At the HSE06+D3(BJ) level, AlSeAt in C2/m shows a calculated largest eigenvalue gap in the neighborhood of the Fermi level of 1.966 eV and a calculated electronic gap between occupied and empty levels of 1.966 eV. According to TASK, a (001) slab of TaIrSi in No. 62 (10.9 Å thin film) has a calculated band gap E_g of 0.00 eV.